Computed values

Compound & Symmetry & Case & Functional & Remark & Result \\
\hline
polar orthorhombic (Pca21) Hf0.5Zr0.5O2 with Al on 6.25% of the cation sites and compensating vacancies on 1.56% of the O sites & - & clamped to the polar phase's (001) plane at -2% biaxial strain, in its own lowest orientation, one quasi-random Hf15Zr15Al2O63 cell & r2SCAN+rVV10 & - & mean Bader charge on Al atoms 2.59 e; mean Bader charge on Hf atoms 2.73 e; mean Bader charge on Zr atoms 2.68 e; mean Bader charge on O atoms -1.37 e \\
aqueous cleavage of the Si-O bond of Si(OH)3-OB(OH)3⁻ (a cluster model of borosilicate glass) by water (helped by H3PO4) & - & 3 further explicit waters, etchant at 1 mol/L, associative path & LC-ωPBE-D3(BJ)/SMD//B3LYP-D4 & this method missed its lab check & Gibbs free energy change from the separated reactants to the product complex at 25 °C -9.4 kJ/mol \\
Si (silicon) & - & Pt$_{\mathrm{Si}}$–F$_{\mathrm{i}}$ complex, charge 0, spin 1/2, about Cs symmetry, nucleus: Si with 1 F at 1.85 Å, 1 Pt at 2.25 Å and 2 Si at 2.34 Å, 2.25 Å from the atom with the most spin & HSE & sensitive to the k-mesh; the isotropic part lacks core polarization & Si-29 contact hyperfine constant 21.2 MHz; anisotropic ²⁹Si hyperfine constant b (A∥ = a + 2b) -1.24 MHz \\
initially bare monoclinic ZrO2(-111), after replacing 3.0 O per nm² by 2 Cl each & - & 1.33 nm² cell & r2SCAN+rVV10 & - & change in vacuum level on surface modification, aligned to the potential in the slab interior 1.26 eV \\
an adlayer of N(CH3)2 on Al/Ni-terminated NiAl(110) & - & 0.94 nm² cell & rev-vdW-DF2 & a forced packing, past saturation; may be far too high, as forms that rebuild the surface were set aside & eΦ at an adsorbate coverage of 8.5 per nm² 3.29 eV; average net Bader charge on each adsorbate at 8.5 nm^-2 -0.76 e \\
second transition state in the aqueous oxidation of the Ge-Si bond of Ge(SiH3)(OH)2-SiH3 (a cluster model of SiGe) by H2O2 with NH3 & - & 3 further explicit waters, etchant at 1 mol/L, its parts already together, multistep oxidation; at this point: Ge-Si breaks & B3LYP-D4/C-PCM & - & Ge–Si(leaving group) distance 2.890 angstrom; imaginary frequency magnitude 34 cm^-1 \\
gaseous P(SH)3 & - & name: tris(sulfanyl)phosphine & ωB97M-V//ωB97X-D3(BJ) & not checked against measurements & ionisation energy (vertical) 8.80 eV; ionization energy (adiabatic) 8.45 eV; adiabatic electron affinity EA_ad (anion fragments into a weakly bound complex) 1.15 eV; anion VDE (anion is a weakly bound complex of fragments) 1.97 eV \\
amorphous HfO2 with 6.7 OH per nm² & - & dimethylbis(methylcyclopentadienyl)hafnium adsorbed on a full inhibitor layer of bis(dimethylamino)dimethylsilane (bound by SiMe2(NMe2)2 + H* → SiC4H12N* + C2H7N; 1.7 per nm²), less one molecule per cell,, 1.19 nm² cell & r2SCAN+rVV10 & not checked against measurements; one patch of a glass that a learned potential made & molecular adsorption energy (negative if bound) -1.31 eV \\
clean MgO(100) surface & - & ligand transfer O* + CCl4 → O-CCl3* + Cl*, which hands Cl to a top Mg atom (originally bonded to 5 O), 1.41 nm² cell & HSE06-D3(BJ)//r2SCAN+rVV10 & not checked against measurements & binding energy of the reactant on the surface before reaction (negative if bound) -0.69 eV \\
Mg substituting for Zr in a TiN(001)/monoclinic ZrO$_2$(010)/TiN(001) stack carrying 5.5 extra O atoms per nm² & - & 3.2 Å from the electrode's outer plane at interface 1, in the monoclinic ZrO2, at a site bonded to 7 O, 9.2×10¹³ per cm² & LAK & one site in one model; only its sign was checked against measurements & electron Schottky barrier shift (positive if the effective work function rises) 0.20 eV \\
transition state for gas-phase addition of H$_2$O to MoOCl$_3$ to form Mo(OH)$_2$Cl$_3$ & - & doublet path & ωB97X-D3(BJ) & - & breaking H–O bond length 1.35 angstrom; H–O Mayer BO (bond being broken) 0.32; forming Mo–O bond length 2.08 angstrom; Mayer bond order of the forming Mo-O bond 0.66; forming H–O bond length 1.14 angstrom; Mayer bond order of the forming H-O bond 0.57 \\
CH$_3$CHCHC on Al-terminated θ-CuAl$_2$(001) & - & - & r2SCAN+rVV10//rev-vdW-DF2 & the same calculation in rev-vdW-DF2 missed its lab check & formation energy referenced to gas-phase CH$_4$ and H$_2$ 4.11 eV \\
(50-52)[1-210] symmetric tilt grain boundary of hcp Ru & - & - & r2SCAN + Landauer transport & this method missed its lab check; may not be converged & areal resistance 0.766 fΩ m²; mean electron reflection probability 53.1 %; Landauer conductance per unit area 0.6930 ×10¹⁵ S/m² \\
O-site F dopant in a-In$_2$O$_3$ & - & at an O site originally bonded to In at 2.15 Å, In at 2.17 Å, In at 2.20 Å, In at 2.33 Å, Fermi level at the conduction band minimum, against ½F2 and ½O2 & HISS & a learned potential made the glass; not checked against measurements; one site in one model & ΔE$_f$ (charge +1) -0.77 eV \\
gas-phase dissociation AlBr3(NHMe2) → AlBr2(NHMe2) + Br & - & - & B2GP-PLYP-D3(BJ)//ωB97X-D3(BJ) & not checked against measurements & ΔE$_{diss}$(0 K) 4.61 eV \\
wurtzite GaN & P63mc & P on N's site next to interstitial F, in its lowest form at each charge & DD-r2SCAN & not checked against measurements & P$_{min}$ (q = -1, E$_F$ at VBM), lowest principal value of the elastic dipole tensor P$_{ij}$ (P > 0 for expansion) 26.1 eV; intermediate principal value of the elastic dipole tensor (positive = expansive) for charge state -1, Fermi level at the VBM 28.1 eV; most positive principal value of the elastic dipole tensor for charge state -1, Fermi level pinned at the VBM (positive for an expansive defect) 32.2 eV \\